First-principles data

derived from HSE06 and from an estimate of the branch point (r2SCAN) gives BiMgZnInO6 (R3) a shifted branch-point energy relative to the conduction band minimum of 0.93 eV. r2SCAN+rVV10 gives a cubic TaN(100)/rhombohedral Ga$_{3}$PO$_{7}$(11$\bar{2}$0) junction a minimum interfacial distance of 1.86 Å. r²SCAN gives Ir$_{6}$ZrEr (113) (P4/mmm, No. 123) an E$_{vac}$ − E$_{F}$ of 4.27 eV. r2SCAN+rVV10 with HSE06 band edges gives a film of cubic PbSe(100) on cubic Si(100) a valence band offset of PbSe with respect to Si of 0.239 eV and a conduction band offset of PbSe with respect to Si of -0.566 eV. r2SCAN+rVV10 gives a cubic SrSe(100)/cubic YNiSb(110) junction, coincidence cell 2 a work per unit area to separate the interface into two free surfaces of 0.747 J m-2, a minimum interfacial distance of 2.89 Å and an interface dipole (ID) of -0.724 eV. r2SCAN+rVV10 gives a trigonal MgO$_{2}$H$_{2}$(0001)/cubic K$_{2}$S(111) junction a work per unit area to separate the interface into two free surfaces of 0.607 J m-2, a minimum interfacial distance of 2.53 Å and an interface dipole (ID) of -0.140 eV. r2SCAN+rVV10 predicts that F-43m TiCoSb(110) on P21/c Pb2O3(10-1) has a work per unit area to separate the interface into two free surfaces of 3.58 J m-2, a minimum interfacial distance of 1.76 Å and an interface dipole (ID) of -0.607 eV. r²SCAN predicts that HoPtAl2 (Cmcm) has an enthalpy of formation of -1.09 eV/atom.